Simulation summary

α-GaGeTe, temperature: 600, doping: 20 by scattering in proportion to the density of states in PBEsol with spin-orbit coupling -> Seebeck coefficient at 600 K and an electron concentration of 10²⁰ cm⁻³ with a scattering rate proportional to the density of states 1 uV/K, thermopower at p = 10²⁰ cm⁻³ and T = 600 K with a scattering rate proportional to the density of states 30 uV/K